Computed values

MACE-MPA-0 (machine-learned potential) predicts that ScPd2Co in P4/mmm has a lowest zone-centre optic mode frequency (negative when imaginary) of 112.8 cm⁻¹. Stillinger-Weber (force field) gives Cd5SeTe4 in I-4 a Voigt–Reuss–Hill shear modulus of 21.66 GPa, an E$_{Hill}$ of 55.94 GPa, a second-order elastic constant C$_{11}$ of 70.40 GPa, a second-order elastic constant C$_{12}$ of 30.23 GPa, a second-order elastic constant C$_{13}$ of 33.30 GPa and a second-order elastic constant C$_{33}$ of 67.49 GPa. GGA-PBEsol gives hexagonal AlVO$_{3}$ in #194 an E$_{form}$ of -2.65 eV/atom. PET-OMAD-S (machine-learned potential) predicts that hexagonal GaCu$_{3}$CdMg in #186 has a bulk modulus K of 98 GPa. r²SCAN predicts that tetragonal CdGeS$_{2}$ in #123 (at the lattice parameters of MgGeS$_{2}$) has an average distance from each atom to its closest neighbor of 2.642 Å and a mean Cd-site bond distance (CN = 6) of 2.648 Å. r2SCAN+D3(BJ)-ATM gives orthorhombic Ag$_{3}$ZnCd$_{6}$Sr in #38 (under 2 GPa) a cell volume per atom of 21.1 A^3/atom. PET-OMAD-S (machine-learned potential) gives tetragonal ZrCdN$_{2}$ in #141 (+1% uniaxial strain parallel to [001]) a strain energy E$_{s}$ of 0.445 meV/atom and a uniaxial stress (tension positive) of 1.177 GPa. RS-DDH gives trigonal AlAsSiS in #156 a calculated lowest direct bandgap of 2.835 eV and a median optical transition energy of 5.685 eV. HLE16 predicts that PbMg7S6Se2 in P3m1 (on the lattice of CdMg7S6Se2) (remark: doubtful) has a hole eff. mass (directional harmonic avg.) of 5.375 m_e. HSE06 predicts that rhombohedral BiInSe$_{2}$ in #160 (+1.5% uniaxial strain parallel to [1$\bar{1}$00]) has a calculated bandgap of 0.60 eV. r2SCAN+rVV10 gives BaCaCu4O6 in P21/m an average electron effective mass of 1.09 m_e. GGA-PBEsol gives Sn3Zn2Te5 in R-3m (at 4 GPa) a cell volume per atom of 25.7 A^3/atom.